{"formula": "amorphous HfO₂ with 6.7 OH per nm² plus the O-MoO₂Br* groups left by O-H* + MoO₂Br₂ → O-MoO₂Br* + HBr", "case": "reaction MoO2Br* + H2 → MoHOBr(OH)*, 1.19 nm² slab cell, gas phase at 10 Pa", "xc": "transition-state theory on ωB97M-V//r²SCAN+rVV10", "remark": "not checked against measurements; one patch of a glass that a learned potential made; with estimated vibrations", "log10 of the rate constant of the reaction from the adsorbed state in s⁻¹ (250 °C)": -4.4}
{"formula": "disordered RuO₂ layer on Ru(0001), with 3.8 OH per nm² (a model of ruthenium's native oxide)", "case": "reaction HfCp2Cl2 → Hf(C5H5)Cl2* + C5H5* (with further changes of bonds; HfCp2Cl2 = dichlorobis(cyclopentadienyl)hafnium), 1.57 nm² slab cell, gas phase at 10 Pa", "xc": "transition-state theory on rev-vdW-DF2//r²SCAN+rVV10", "remark": "this method missed its lab check on sticking probabilities; a lower path may exist; includes a rearrangement of the surface; its electronic state is in doubt; one patch of a glass that a learned potential made; other bonds change too; with estimated vibrations", "log10 of the rate constant of the reaction from the adsorbed state in s⁻¹ (250 °C)": 4.5}
{"formula": "amorphous SiO₂ with 4.1 × 10¹⁴ F atoms/cm²", "case": "reaction F* + Hf(MeCp)2Me(OMe) → OMe* + Hf(MeCp)2MeF (Hf(MeCp)2Me(OMe) = methoxo(methyl)bis(methylcyclopentadienyl)hafnium), 1.45 nm² slab cell, gas phase at 10 Pa", "xc": "transition-state theory on HSE06-D3(BJ)//r²SCAN+rVV10", "remark": "r2SCAN+rVV10 missed its lab check on sticking probabilities; a higher saddle may lie on the way; an unconfirmed saddle; from a constrained structure, not a true saddle; one patch of a glass that a learned potential made; the adsorbed molecule has a nearly broken bond; the slab has a lower form", "log10 of the rate constant of the reaction from the adsorbed state in s⁻¹ (250 °C)": 5.8}
{"formula": "(0001)-oriented wurtzite ZnO with a hydroxyl-terminated surface carrying 5.6 bridged OH groups/nm²", "case": "reaction O-H* + MoCl5 → O-MoCl4* + HCl, 1.08 nm² slab cell, gas phase at 10 Pa", "xc": "transition-state theory on optB88-vdW//r²SCAN+rVV10", "remark": "r2SCAN+rVV10 missed its lab check on sticking probabilities; a higher saddle may lie on the way; includes a rearrangement of the surface; the polar slab has an unscreened field; the saddle may be that of another motion; with estimated vibrations", "log10 of the rate constant of the reaction from the adsorbed state in s⁻¹ (250 °C)": -1.4}
{"formula": "amorphous MoO₃ slab with a surface OH density of 4.1 per nm², modeling the native oxide on molybdenum", "case": "reaction [C5H4N]H* + Hf(NMe2)4 → [C5H4N]Hf(NMe2)3* + HNMe2 (Hf(NMe2)4 = tetrakis(dimethylamido)hafnium) at a full inhibitor layer of pyridine (bound by pyridine → C5H4N* + H*; 2.0 per nm²), 1.46 nm² slab cell, gas phase at 10 Pa", "xc": "transition-state theory on rev-vdW-DF2//r²SCAN+rVV10", "remark": "not checked against measurements; from a constrained structure, not a true saddle; its electronic state is in doubt; one patch of a glass that a learned potential made; with estimated vibrations", "log10 of the rate constant of the reaction from the adsorbed state in s⁻¹ (250 °C)": 9.7}
{"formula": "bare copper(111)", "case": "reaction [C6H6N]* + TiI4 → I* + [C6H6N]TiI3 at a full inhibitor layer of aniline (bound by aniline → C6H6N* + ½ H2; 5.4 per nm²), less one molecule per cell,, 1.48 nm² slab cell, gas phase at 10 Pa", "xc": "transition-state theory on rev-vdW-DF2//r²SCAN+rVV10", "remark": "not checked against measurements; a lower path may exist; from a constrained structure, not a true saddle; with estimated vibrations", "log10 of the rate constant of the reaction from the adsorbed state in s⁻¹ (400 °C)": -6.0}
{"formula": "Si₀.₅Ge₀.₅(100)(2×1) at 1 ML H coverage (one H on each dimer atom)", "case": "reaction Si-H* + SiH3Cl → Si-Cl* + SiH4, 1.22 nm² slab cell, gas phase at 10 Pa", "xc": "transition-state theory on optB88-vdW//r²SCAN+rVV10", "remark": "r2SCAN+rVV10 missed its lab check on sticking probabilities; one random arrangement of the alloy; with estimated vibrations", "log10 of the rate constant of the reaction from the adsorbed state in s⁻¹ (250 °C)": -2.7}
{"formula": "bare Ru(0001)", "case": "reaction [C2H5S]* + Ru(tmm)(CO)3 → [C2H5S]Ru(tmm)(CO)2* + CO (Ru(tmm)(CO)3 = tricarbonyl(trimethylenemethane)ruthenium) at a full inhibitor layer of diethyl disulfide (bound by Et2S2 → 2 C2H5S*; 2.5 per nm²), 1.57 nm² cell, gas at 10 Pa", "xc": "transition-state theory on optB88-vdW//r²SCAN+rVV10", "remark": "not checked against measurements; from a constrained structure, not a true saddle; with estimated vibrations", "log10 of the rate constant of the reaction from the adsorbed state in s⁻¹ (250 °C)": -17.1}
{"formula": "bare tungsten(110)", "case": "reaction [C2H3O2]* + Hf(MeCp)2Me2 → Me* + [C2H3O2]Hf(MeCp)2Me* (Hf(MeCp)2Me2 = dimethylbis(methylcyclopentadienyl)hafnium) at a full inhibitor layer of acetic acid (bound by AcOH → C2H3O2* + ½ H2; 7.4 per nm²), less one molecule per cell,, 1.48 nm² slab cell, gas phase at 10 Pa", "xc": "transition-state theory on rev-vdW-DF2//r²SCAN+rVV10", "remark": "not checked against measurements; from a constrained structure, not a true saddle; its electronic state is in doubt; with estimated vibrations", "log10 of the rate constant of the reaction from the adsorbed state in s⁻¹ (250 °C)": -29.4}
{"formula": "Si(110), with one H on each top Si atom", "case": "reaction Si-H* + Hf(MeCp)2Me(OMe) → Si-Hf(MeCp)2Me* + MeOH (Hf(MeCp)2Me(OMe) = methoxo(methyl)bis(methylcyclopentadienyl)hafnium), 1.25 nm² cell, gas at 10 Pa", "xc": "transition-state theory on optB88-vdW//r²SCAN+rVV10", "remark": "r2SCAN+rVV10 missed its lab check on sticking probabilities; a lower path may exist; the saddle may be that of another motion; with estimated vibrations", "log10 of the rate constant of the reaction from the adsorbed state in s⁻¹ (250 °C)": -10.4}
{"formula": "bare cubic TaN(100), distorted", "case": "reaction RuCpEt(CO)2 → C9H9O2Ru* + H* (by C-H scission, on the surface's metal atoms; RuCpEt(CO)2 = dicarbonyl(cyclopentadienyl)(ethyl)ruthenium), 1.54 nm² slab cell, gas phase at 10 Pa", "xc": "transition-state theory on optB88-vdW//r²SCAN+rVV10", "remark": "r2SCAN+rVV10 missed its lab check on sticking probabilities; a structure isn't fully relaxed; its electronic state is in doubt; the ideal slab's distortion is peculiar to this cell; with estimated vibrations", "log10 of the rate constant of the reaction from the adsorbed state in s⁻¹ (250 °C)": 0.6}
{"formula": "hydroxylated monoclinic ZrO₂(1̄11) facet bearing 4.5 bridging OH groups per square nanometer", "case": "reaction Zr(NMe2)4 → Zr(NMe2)3* + NMe2* (Zr(NMe2)4 = tetrakis(dimethylamido)zirconium) at a full inhibitor layer of acetylacetone (enol) (bound by Hacac + OH* → C5H7O2* + H2O; 3.0 per nm²), 1.33 nm² slab cell, gas phase at 10 Pa", "xc": "transition-state theory on ωB97M-V//r²SCAN+rVV10", "remark": "not checked against measurements; from a constrained structure, not a true saddle; with estimated vibrations", "log10 of the rate constant of the reaction from the adsorbed state in s⁻¹ (250 °C)": -26.6}
{"formula": "amorphous Al2O3 with 7.2 OH per nm²", "case": "reaction MoCl5 → MoCl4* + Cl* at a full inhibitor layer of octylphosphonic acid (bound by OctPO3H2 → OctPO3H2*; 4.5 per nm²), less one molecule per cell,, 1.11 nm² cell, gas at 10 Pa", "xc": "transition-state theory on HSE06-D3(BJ)//r²SCAN+rVV10", "remark": "not checked against measurements; an unconfirmed saddle; one patch of a glass that a learned potential made; the reference layer relaxed to a lower form; the slab has a lower form; with estimated vibrations", "log10 of the rate constant of the reaction from the adsorbed state in s⁻¹ (400 °C)": -3.6}
{"formula": "a-InGaZnO₄ (6.9 OH/nm²)", "case": "reaction Hf(NEtMe)4 → Hf(NEtMe)3* + NEtMe* (Hf(NEtMe)4 = tetrakis(ethylmethylamido)hafnium), 2.33 nm² slab cell, gas phase at 10 Pa", "xc": "transition-state theory on rev-vdW-DF2//r²SCAN+rVV10", "remark": "this method missed its lab check on sticking probabilities; a higher saddle may lie on the way; a lower path may exist; includes a rearrangement of the surface; one patch of a glass that a learned potential made; the adsorbed molecule has a nearly broken bond; the slab has a lower form; with estimated vibrations", "log10 of the rate constant of the reaction from the adsorbed state in s⁻¹ (250 °C)": 0.8}
{"formula": "TiN (100), bare", "case": "reaction [C2H5O]* + HfCl4 → Cl* + [C2H5O]HfCl3 at a full inhibitor layer of ethanol (bound by EtOH → C2H5O* + ½ H2; 6.7 per nm²), 1.78 nm² slab cell, gas phase at 10 Pa", "xc": "transition-state theory on optB88-vdW//r²SCAN+rVV10", "remark": "not checked against measurements; from a constrained structure, not a true saddle; the constraint may raise the top; with estimated vibrations", "log10 of the rate constant of the reaction from the adsorbed state in s⁻¹ (250 °C)": -6.1}
{"formula": "bare TiSi₂ (C54) (001)", "case": "reaction Hf(NMe2)4 → C8H23HfN4* + H* (by C-H scission; Hf(NMe2)4 = tetrakis(dimethylamido)hafnium) at a full inhibitor layer of butanethiol (bound by BuSH → C4H9S* + H*; 5.1 per nm²), 1.57 nm² slab cell, gas phase at 10 Pa", "xc": "transition-state theory on r²SCAN+rVV10", "remark": "not checked against measurements; a higher saddle may lie on the way; an unconfirmed saddle; the slab has a lower form; with estimated vibrations", "log10 of the rate constant of the reaction from the adsorbed state in s⁻¹ (250 °C)": -22.4, "log10 of the reaction probability per collision (250 °C)": -36.9}
{"formula": "bare Co(0001)", "case": "reaction CoCp(CO)2 → Co(CO)2* + C5H5* (CoCp(CO)2 = dicarbonyl(cyclopentadienyl)cobalt) at a full inhibitor layer of acetylacetone (enol) (bound by Hacac → C5H7O2* + ½ H2; 2.7 per nm²), 1.47 nm² cell, gas at 10 Pa", "xc": "transition-state theory on rev-vdW-DF2//r²SCAN+rVV10", "remark": "not checked against measurements; a higher saddle may lie on the way; an unconfirmed saddle; the inhibitors move aside, over an unknown barrier; with estimated vibrations", "log10 of the rate constant of the reaction from the adsorbed state in s⁻¹ (250 °C)": -10.9}
{"formula": "amorphous WO3 with 4.1 OH per nm² (a model of tungsten's native oxide), carrying the product of O-H* + Mo(MeCp)(CO)2(NO) → O-Mo(CO)2(NO)* + MeCpH", "case": "reaction Mo(CO)2(NO)* + H2 → MoH(CO)2(NO)* + H* (with that H on an atom that held the fragment), 1.46 nm² slab cell, gas phase at 10 Pa", "xc": "transition-state theory on rev-vdW-DF2//r²SCAN+rVV10", "remark": "not checked against measurements; a lower path may exist; includes a rearrangement of the surface; one patch of a glass that a learned potential made; the path was followed in a higher electronic state; the precursor's own reaction is doubtful; with estimated vibrations", "log10 of the rate constant of the reaction from the adsorbed state in s⁻¹ (250 °C)": 1.3}
{"formula": "dimerized Ge(100)-(2×1) surface saturated with one H atom per dimer atom", "case": "reaction PH2(tBu) → PH2* + tBu* (PH2(tBu) = (tert-butyl)phosphine), 1.28 nm² slab cell, gas phase at 10 Pa", "xc": "transition-state theory on HSE06-D3(BJ)//r²SCAN+rVV10", "remark": "r2SCAN+rVV10 missed its lab check on sticking probabilities; a higher saddle may lie on the way; a lower path may exist; with estimated vibrations", "log10 of the rate constant of the reaction from the adsorbed state in s⁻¹ (250 °C)": -19.6}
{"formula": "a-Ta₂O₅ (4.7 OH/nm²)", "case": "reaction O-H* + Ru(EtCp)(dmpd) → O-Ru(dmpd)* + EtCpH (Ru(EtCp)(dmpd) = (2,4-dimethylpentadienyl)(ethylcyclopentadienyl)ruthenium), 1.27 nm² slab cell, gas phase at 10 Pa", "xc": "transition-state theory on HSE06-D3(BJ)//r²SCAN+rVV10", "remark": "r2SCAN+rVV10 missed its lab check on sticking probabilities; one patch of a glass that a learned potential made; the saddle may be that of another motion; the slab has a lower form", "log10 of the rate constant of the reaction from the adsorbed state in s⁻¹ (250 °C)": -3.2}
{"formula": "(0001) surface of wurtzite CoO bearing 5.7 bridging OH groups per square nanometre, representing cobalt native oxide", "case": "reaction HfCp2Me2 → Hf(C5H5)2Me* + Me* (HfCp2Me2 = bis(cyclopentadienyl)dimethylhafnium), 1.40 nm² slab cell, gas phase at 10 Pa", "xc": "transition-state theory on rev-vdW-DF2//r²SCAN+rVV10", "remark": "this method missed its lab check on sticking probabilities; a lower path may exist; this method nearly closes the oxide's gap", "log10 of the rate constant of the reaction from the adsorbed state in s⁻¹ (250 °C)": 8.2}
{"formula": "amorphous Si3N4 with 4.3 NH2 and 4.3 NH per nm²", "case": "reaction N-H* + HfCp(NMe2)3 → N-Hf(C5H5)(NMe2)2* + HNMe2 (HfCp(NMe2)3 = (cyclopentadienyl)tris(dimethylamido)hafnium) at a full inhibitor layer of octylphosphonic acid (bound by OctPO3H2 + NH2* → PC8H18O3* + NH3; 4.3 per nm²), 1.16 nm² cell, gas at 10 Pa", "xc": "transition-state theory on HSE06-D3(BJ)//r²SCAN+rVV10", "remark": "not checked against measurements; from a constrained structure, not a true saddle; its edge-sharing tetrahedra may be unusually reactive; one patch of a glass that a learned potential made; other bonds change too; the slab has a lower form; with estimated vibrations", "log10 of the rate constant of the reaction from the adsorbed state in s⁻¹ (250 °C)": -130.7}
{"formula": "bare Mo(110)", "case": "reaction [C4H9S]* + TaCl5 → Cl* + [C4H9S]TaCl4 at a full inhibitor layer of butanethiol (bound by BuSH → C4H9S* + ½ H2; 5.9 per nm²), 1.54 nm² cell, gas at 10 Pa", "xc": "transition-state theory on optB88-vdW//r²SCAN+rVV10", "remark": "not checked against measurements; an inhibitor lifts off the surface, over an unknown barrier; from a constrained structure, not a true saddle; includes a rearrangement of the surface; the top may be a constrained point on the way into the layer; with estimated vibrations", "log10 of the rate constant of the reaction from the adsorbed state in s⁻¹ (400 °C)": -3.7, "log10 of the reverse rate constant in s⁻¹ (400 °C)": 12.8}